{"formula": "MeNH2 adsorbed on α-cristobalite SiO2(101) with 4.9 single silanols per nm²", "case": "molecular adsorption, coverage 0.61 nm⁻²", "xc": "r²SCAN+rVV10", "surface distortion energy [eV]": 0.41, "E_def(adsorbate) [eV]": 0.01, "ΔE_int of the deformed adsorbate and slab [eV]": -1.31, "nonlocal vdW term of the adsorption energy [eV]": -0.16}
{"formula": "hydroxylated monoclinic ZrO₂(1̄11) with 4.5 bridging OH nm⁻²", "case": "HfCl4 adsorbed on a full inhibitor layer of trimethoxy(propyl)silane (bound by Si(nPr)(OMe)3 + H* → SiC5H13O2* + CH4O; 2.3 per nm²), less one molecule per cell,, supercell area of 1.33 nm²", "xc": "transition-state theory on r²SCAN+rVV10", "remark": "not checked against measurements; with estimated vibrations", "Arrhenius activation energy for molecular desorption (250 °C) [eV]": 3.09, "log10 A (s⁻¹), molecular desorption, 250 °C": 17.3, "log10 k_des (k_des in s⁻¹) for desorption of the intact molecule at 150 °C": -19.6, "log10 k_des (k_des in s⁻¹) for desorption of the intact molecule at 250 °C": -12.5, "log10 k_des (k_des in s⁻¹) for desorption of the intact molecule at 350 °C": -7.7}
{"formula": "Cl_O in a-InGaZnO₄", "case": "relative to half a molecule each of Cl₂ and O₂, electron chemical potential at the CBM, O site with original nearest neighbours Ga at 1.83, 1.85 Å and Zn at 1.96 Å", "xc": "DD-PBE0", "remark": "a learned potential made the glass; not checked against measurements; one site in one model; the ion has left its site, so it's more like an interstitial near a neutral vacancy", "E^f (q = -1) [eV]": 3.15}
{"formula": "Ga dangling bond (backed by three N) with added F near the interface of Al2SiO5 on GaN(0001)", "case": "0.8 Å from the Al₂SiO₅/Ga-face GaN(0001) interface (interface 1), on the GaN side", "xc": "HISS", "remark": "one site in one model; shallow levels aren't counted; a lower structure may be missing; the passivant also bonds to other atoms", "lowest-energy charge state over the entire GaN bandgap [e]": 0.00}
{"formula": "the reaction CoH(PF2)(PF3)* → CoH(PF3)* + PF2* on Al/Co-terminated CoAl(110)", "xc": "harmonic transition-state theory on r²SCAN+rVV10//rev-vdW-DF2", "remark": "the same calculation in rev-vdW-DF2 missed its lab check on barriers; the energy of spin polarization is rev-vdW-DF2's; may be too high, as its change with spin is borrowed; the slab's lower magnetic state isn't used", "200 °C forward rate constant, log10(k/s⁻¹)": 3.2, "300 °C forward rate constant, log10(k/s⁻¹)": 4.9, "400 °C forward rate constant, log10(k/s⁻¹)": 6.1}
{"formula": "am-Ga₂O₃", "case": "O atom (neighbours Ga at 1.77 Å (which has 4 O), Ga at 1.78 Å (3 O); 3.28 Å from the defect) at an O vacancy (charge +1; the missing O was bonded to 4 Ga; nearest metals Ga at 1.7 Å, Ga at 2.1 Å, Ga at 2.2 Å, Ga at 2.3 Å and Ga at 3.3 Å)", "xc": "HSE06 on r²SCAN geometries", "remark": "a learned potential made the glass; this form is never the stable one in HSE06", "integrated s spin density within the atom's PAW sphere [electrons]": 0.003, "np↑ − np↓ within the atomic PAW sphere [electrons]": 0.046}
{"formula": "tetragonal PbTiO₃", "case": "Ta interstitial (Taᵢ)", "xc": "DD-RSH-CAM", "remark": "the guest may have taken a host atom's site; this charge state isn't settled", "nearest-neighbour Ta–O distance, charge state +5 [Å]": 1.81, "nearest-neighbour Ta–O distance, charge state +4 [Å]": 1.81, "nearest-neighbour Ta–O distance, charge state +3 [Å]": 1.81, "nearest-neighbour Ta–O distance, charge state +2 [Å]": 1.80}
{"formula": "Hf₀.₅Zr₀.₅O₂:Mn (Pca2₁, 6.25% cation-site substitution, 3.12% of O sites vacant for charge balance)", "case": "unstressed, a single quasi-random Hf₁₅Zr₁₅Mn₂O₆₂ supercell, uniform P reversal in which polar and spacer layers trade places", "xc": "LDA", "remark": "the same calculation in r2SCAN+rVV10 missed its lab check; real films switch at far lower fields", "intrinsic Ec from the steepest slope of the path (forward) [MV/cm]": 9.2, "backward intrinsic coercive field (maximum-slope estimate from the switching path) [MV/cm]": 5.5}
{"formula": "shorted Hf₀.₅Zr₀.₅O₂-based FeCAP (Pca21 phase, (111) orientation) with Ni(111) electrodes", "case": "ordered alloy, 6 cation layers thick, Ni (fcc) strained to the film's in-plane lattice, single-domain state, abrupt interfaces, polarization zero at cubic fluorite, layer 1 on the negative bound-charge side", "xc": "r²SCAN+rVV10", "remark": "not checked against measurements", "average cation Bader charge in cation layer 1 [e]": 2.58, "average cation Bader charge in cation layer 2 [e]": 2.67, "average cation Bader charge in cation layer 3 [e]": 2.67, "average cation Bader charge in cation layer 4 [e]": 2.67, "average cation Bader charge in cation layer 5 [e]": 2.67, "average cation Bader charge in cation layer 6 [e]": 2.52}
{"formula": "dissociative electron attachment to gas-phase Se(NH₂) giving NH₂⁻ and Se", "xc": "ωB97M-V//ωB97X-D3(BJ)", "remark": "not checked against measurements", "0 K thermochemical threshold energy [eV]": 2.08}
{"formula": "homoepitaxial Ir adatom on Ir(100)", "xc": "r²SCAN+rVV10", "remark": "this method missed its lab check on metal adatoms", "E_ads (vs. isolated atom, negative = bound) [eV]": -6.714}
{"formula": "amorphous In-Zn oxide (In:Zn = 1:3)", "case": "O atom (neighbours Zn at 1.97 Å (which has 4 O), Zn at 2.03 Å (4 O), Zn at 2.15 Å (4 O), In at 2.19 Å (4 O); 3.52 Å from the defect) at an O vacancy (charge +1; the missing O was bonded to 2 In and 1 Zn; nearest metals Zn at 1.8 Å, In at 2.2 Å, In at 2.3 Å, Zn at 3.2 Å and Zn at 3.3 Å)", "xc": "HSE06 on r²SCAN geometries", "remark": "a learned potential made the glass; it may ionize in a larger cell; this form is never the stable one in HSE06", "integrated s spin density within the atom's PAW sphere [electrons]": 0.005, "np↑ − np↓ within the atomic PAW sphere [electrons]": 0.057}
{"formula": "amorphous In-Ga-Zn-O (In:Ga:Zn = 1:3:2)", "case": "O atom (bonded to 1 In, 1 Ga and 1 Zn; 3.67 Å from the defect) at an O vacancy (charge 0; the missing O was bonded to 1 In, 1 Ga and 1 Zn; nearest metals Ga at 1.4 Å, Zn at 1.6 Å, In at 2.4 Å, Ga at 3.1 Å and In at 3.4 Å)", "xc": "HSE06 on r²SCAN geometries", "remark": "such values missed their lab check; a learned potential made the glass", "¹⁷O QCC (C_Q) [MHz]": 5.25}
{"formula": "gas-phase EI fragmentation SbO₂ + e⁻ → [SbO]⁺ + O + 2e⁻", "xc": "r²SCAN-D4//ωB97X-D3(BJ)", "remark": "not checked against measurements", "0 K thermochemical threshold energy [eV]": 11.48}
{"formula": "amorphous HfO2 with 6.7 OH per nm²", "case": "(cyclopentadienyl)tris(dimethylamido)hafnium adsorbed on a full inhibitor layer of acetic acid (bound by AcOH + OH* → C2H3O2* + H2O; 6.7 per nm²), less one molecule per cell,, 1.19 nm² cell", "xc": "r²SCAN+rVV10", "remark": "not checked against measurements; a better pose may have been missed; one patch of a glass that a learned potential made", "adsorption energy of the intact molecule, negative when bound [eV]": -0.78}
{"formula": "gaseous Te(SiMe3)2", "case": "name: bis(trimethylsilyl)tellurium", "xc": "B2GP-PLYP-D3(BJ)//ωB97X-D3(BJ)", "remark": "not checked against measurements; the ion is at best metastable", "adiabatic EA [eV]": -0.41, "vertical photodetachment energy of the anion [eV]": 1.32}
{"formula": "NaCl", "sg": "Fm3̄m", "case": "(110) face, 15.8 Å slab model cleaved across an interlayer gap of 1.98 Å, relaxed with (1×1) periodicity, each face ending in Na and Cl, Cl atom 1.99 Å deeper than the atom nearest the vacuum", "xc": "r2SCAN", "outward displacement from the ideal bulk position [Å]": -0.02, "displacement parallel to the surface from the ideal bulk site [Å]": 0.00, "QTAIM atomic charge [e]": -0.88, "nearest Cl–Na separation [Å]": 2.69}
{"formula": "electron-impact fragmentation of HfOBr gas into the cation HfBr⁺ and the atomic anion O⁻", "xc": "PBE0-D3(BJ)//ωB97X-D3(BJ)", "remark": "not checked against measurements", "0 K thermochemical threshold energy [eV]": 13.06}
{"formula": "H substituting for O in an orthorhombic Hf₀.₅Zr₀.₅O₂ stack between TiN(111) electrodes with 5.6 nm⁻² excess O", "case": "1.9 angstrom from the electrode's outer atomic plane at interface no. 1, bonding partners 2 Hf and 3 Ti, 6.3×10¹³ per square centimetre", "xc": "PBEsol", "remark": "one site in one model; not checked against measurements", "E_f at the electrode's EF (H₂ and O₂ molecule references) [eV]": 5.03}
{"formula": "amorphous Al₂O₃ bearing 7.2 OH groups per square nanometer", "case": "intact adsorbed MeNH2, θ = 0.90 nm⁻²", "xc": "r²SCAN on r²SCAN+rVV10 geometries", "remark": "one small patch, and a learned potential made the glass; the surface is metastable, as it has a lower form", "change in vacuum level on adsorption (after minus before) [eV]": -0.74}
{"formula": "wurtzite AlN (0001) slab model (space group P63mc, 4 cation layers, no substrate)", "case": "bare, faces named by its polarization as cut", "xc": "r²SCAN+rVV10", "remark": "not checked against measurements; the film left that phase as it relaxed, and what it became depends on the search", "out-of-plane distance between metal-ion layers 1 and 2, numbered from the positively poled face [Å]": 2.113, "out-of-plane distance between metal-ion layers 2 and 3, numbered from the positively poled face [Å]": 2.211, "out-of-plane distance between metal-ion layers 3 and 4, numbered from the positively poled face [Å]": 2.113}
{"formula": "Cu", "sg": "Fm3̄m", "case": "freestanding 0.99-nm-diameter nanowire oriented along the [111] direction, longitudinal transport at 300 K, 42 atoms per period", "xc": "RPBE on rescaled r²SCAN geometries", "remark": "not checked against measurements", "G_ball [G₀]": 7.74, "ballistic conductance per unit cross-sectional area [×10¹⁵ S/m²]": 0.734, "ratio of ballistic conductance per cross-sectional area to that of the bulk": 0.689, "conductivity relative to bulk at the same constant relaxation time": 0.487}
{"formula": "single Ru adatom on a pseudomorphic Pd bilayer on Ru(0001)", "xc": "r²SCAN+rVV10", "remark": "the added element's arrangement is assumed", "adatom–Pd bond length (shortest) at the lowest-barrier diffusion transition state [Å]": 2.41, "transition-state height above the clean surface's topmost atom, for the lowest-barrier hop [Å]": 1.83, "Bader charge at the saddle point for the most favorable hop [e]": 0.43, "unsigned Hirshfeld spin moment of the adatom in the transition state for the easiest hop [μB]": 3.10}
{"formula": "S at the coincidence-site interface formed by Cu(111) and wurtzite-type AlN(0001̄) with N termination", "case": "one solute atom per 0.72 nm², with AlN strained -2.2% and -2.2% to fit a 13:9 surface-cell match at 13.9° rotation", "xc": "PBEsol", "remark": "not checked against measurements; an idealized interface, with no sites tried inside the AlN", "energy change on moving the solute from a substitutional site in bulk Cu to the most stable segregation site [eV]": -0.73}